Simulation summary

HSE06 predicts that HgMoNiIr intermetallic in I4/mmm has a calculated band gap of 0.00 eV.